First-principles data

Within HSE06, Au$_8$ZnAl$_2$(001) surface (space group P-1, #2) (13.2 Å film) is found to have a computed band gap E$_g$ of 0.00 eV.

A Nb-for-Hf substitution (Nb$_{Hf}$) (site 1 of 2) in Hf$_2$ZrTaS$_8$ (space group P2/m, #10) (1 in 4) was studied in r2SCAN+D3(BJ), where its lattice parameter along the a axis equals 6.132 Å, its unit cell dimension b equals 3.526 Å, its cell length c equals 11.74 Å, its average distance from the dopant site to its 6 nearest neighbors equals 2.487 Å and its relative change in volume per atom equals -2.030 %.

Sr₂InAuN₂ (space group P4mm) was studied in PBEsol, where its volume per atom equals 18.8 Å³/atom.

Within r2SCAN+D3(BJ), a neutral Ga-on-Y antisite in Y2ScGaN4 (space group C2/m) (32-atom cell, from the pure elements) (remark: doubtful: it includes the strain energy of another functional's geometry) is found to have a defect formation enthalpy ΔH$_f$ of 3.50 eV.

t-sodium thioantimonate(100) surface (10.6 Å film) was studied in LDA (remark: doubtful: it includes the strain energy of another functional's geometry), where its surface energy σ equals 0.40 J/m².

Mg$_2$YIn$_3$(100) surface (space group Cmmm, #65) (6.8 Å film) was studied in r²SCAN, where its computed band gap E$_g$ equals 0.00 eV.

Within HSE06, a neutral missing P atom (v$_{P}$) (3-fold site) in Al$_3$BN$_2$P$_2$ (space group P3m1, #156) (32-atom cell, from the pure elements) (remark: doubtful: it includes the strain energy of another functional's geometry) is found to have a defect formation enthalpy ΔH$_f$ of 4.63 eV.

Within r²SCAN, a Bi-for-Sn substitution (Bi$_{Sn}$) in Na$_2$CoSnO$_4$ (space group P2/m, #10) (1 in 4) is found to have a lattice parameter along the a axis of 5.495 Å, a unit cell dimension b of 3.157 Å, a cell length c of 5.687 Å, an average distance from the dopant site to its 6 nearest neighbors of 2.284 Å and a relative change in volume per atom of 2.561 %.

Within HSE06, an Al-for-Zn substitution (Al$_{Zn}$) (site 1 of 4) in Hg$_3$Zn$_4$Te$_7$ (space group Cm, #8) (1 in 12) (remark: doubtful: it includes the strain energy of another functional's geometry) is found to have a ΔE$_{sub}$ of 1.20 eV.

AlGaSb$_2$O$_8$ (space group P2, #3) was studied in SCAN, where its computed band gap E$_g$ equals 2.33 eV.

The (11-20) surface of Mg4PtSi2 (space group R-3m) (6.6 Å film) was studied in r2SCAN+SOC (remark: doubtful: it includes the strain energy of another functional's geometry), where its surface energy σ equals 0.99 J/m².

Within r²SCAN, a Pd-for-Pt substitution (Pd$_{Pt}$) (11-fold site) in Pt$_5$SnP (space group P4/mmm, #123) (1 in 20) is found to have a lattice parameter along the a axis of 3.956 Å, a cell length c of 7.100 Å, an average distance from the dopant site to its 2 nearest neighbors of 2.466 Å and a relative change in volume per atom of -0.077 %.

The (110) surface of La3Ag4Sn2Ge2 (space group C2/m) (12.9 Å film) was studied in HSE06, where its computed band gap E$_g$ equals 0.00 eV.

Within SCAN, NbW$_3$S$_4$Se$_4$ (space group P-6m2, #187) is found to have a mean density of states in a window of roughly ±0.4 eV centred on E$_F$ of 0.232 states/eV per atom.

An In-for-Ge substitution (In$_{Ge}$) in chalcopyrite magnesium germanium arsenide (1 in 8) was studied in PBEsol+D3(BJ) (remark: doubtful: it includes the strain energy of another functional's geometry), where its ΔE$_{sub}$ equals 0.60 eV.

A Ga-for-Al substitution (Ga$_{Al}$) (next to 3 Al, 2 Ni and 3 Pt) in PtNi$_3$Cu$_2$Al$_4$ (space group P3m1, #156) (1 in 16) was studied in r²SCAN, where its ΔE$_{sub}$ equals 0.43 eV.